Cd2MgTe5Zn2 [R3m, No. 160], (11-20) surface, film thickness 4.5 Å / DFT-LDA (remark: doubtful: it includes the strain energy of another functional's geometry) / surface energy 0.38 J m-2
B2La3N3Ni2 [I4/mmm, No. 139], (100) surface, film thickness 5.6 Å / DFT (PBE) (remark: doubtful: it includes the strain energy of another functional's geometry) / surface energy 1.52 J m-2
beta-Ge2Mo, (110) surface, film thickness 11.8 Å / DFT (PBEsol) (remark: doubtful: it includes the strain energy of another functional's geometry) / surface energy 1.94 J m-2
Ti2CN [Pmmn], (010) surface, 8.5 Å film / DFT (PBEsol) / surface energy 1.60 J m-2
2H-LiNbS2 [P63/mmc, No. 194], (11-20) surface, film thickness 8.4 Å / PET-OMat-S (machine-learned potential) / surface energy 1.33 J m-2
CdCl3K [Pnma, No. 62], (010) surface, film thickness 4.1 Å / DFT (PBE) / surface energy 0.08 J m-2
AlAs2Ga3P2 [Cm, No. 8], (010) surface, film thickness 3.9 Å / r2SCAN meta-GGA (remark: doubtful: it includes the strain energy of another functional's geometry) / surface energy 0.65 J m-2
CoFe2Ni [P4/mmm, No. 123], (110) surface, film thickness 6.1 Å / DFT (PBEsol) (remark: doubtful: the cells may differ in a second way, such as a distortion that only some of them made, so their differences needn't come from the stated change) / surface energy 2.31 J m-2
CoAl2 [P2/m], (001) surface, 6.3 Å film / DFT (PBE) / surface energy 1.64 J m-2
anti-CdCl2-type Cs2O, (11-20) surface, film thickness 18.6 Å / r2SCAN meta-GGA / surface energy 0.23 J m-2
tetragonal Pt2Si, (100) surface, film thickness 7.9 Å / PET-OMAD-S (machine-learned potential) (remark: doubtful) / surface energy 1.63 J m-2
zinc-blende CdS [F-43m, No. 216], (110) surface, film thickness 6.3 Å / DFT (PBE) / surface energy 0.38 J m-2
HfOS [P213, No. 198], (001) surface, film thickness 8.4 Å / DFT (PBEsol) / surface energy 1.59 J m-2
marcasite FeTe2, (010) surface, film thickness 18.5 Å / PET-MAD-S 1.6 (machine-learned potential) / surface energy 0.82 J m-2
NiGe [R-3m], (11-20) surface, 9.8 Å film / DFT (PBEsol) / surface energy 0.96 J m-2
CrN [P-6m2, No. 187], (11-20) surface, film thickness 6.7 Å / r2SCAN+rVV10 (remark: doubtful: it includes the strain energy of another functional's geometry) / surface energy 3.14 J m-2
heideite (FeS4Ti2), (001) surface, film thickness 15.8 Å / DFT (PBE) / surface energy 0.35 J m-2
B2 AlCo, (110) surface, film thickness 6.0 Å / SevenNet-l3i5 (machine-learned potential) / surface energy 1.84 J m-2
BrClCsTl [P4mm, No. 99], (110) surface, film thickness 10.3 Å / DFT (PBEsol) (remark: doubtful: it includes the strain energy of another functional's geometry) / surface energy 0.09 J m-2
Au3Bi [Pmmn, No. 59], (100) surface, film thickness 4.6 Å / DFT (PBE) (remark: doubtful: it includes the strain energy of another functional's geometry) / surface energy 0.60 J m-2
Ni3Sn2Bi2 [C2/m], (001) surface, 10.5 Å film / vdW-DF (remark: doubtful: it includes the strain energy of another functional's geometry) / surface energy 0.49 J m-2
O4TiZr [I-4m2, No. 119], (100) surface, film thickness 9.7 Å / PET-OMat-S (machine-learned potential) / surface energy 0.71 J m-2
GaInO4Zn [R3m, No. 160], (11-20) surface, film thickness 8.3 Å / MACE-MPA-0 (machine-learned potential) / surface energy 1.01 J m-2
Pb5Se4Te [C2/m], (110) surface, 8.2 Å film / DFT (PBE) (remark: doubtful: it includes the strain energy of another functional's geometry) / surface energy 0.32 J m-2